DFT results

Calculations on the reaction TiI4(g) + 1/2 H2(g) + NH3(g) → TiN(s) + 4 HI(g) with optB88-vdW//rev-vdW-DF2 (remark: this method missed its lab check, putting depositions too far uphill) yield an electronic reaction energy of 1.65 eV, a reaction free energy with each gas at 1 bar (200 °C) of 0.42 eV, a reaction free energy with each gas at 1 bar (300 °C) of 0.25 eV and a reaction free energy with each gas at 1 bar (400 °C) of 0.08 eV.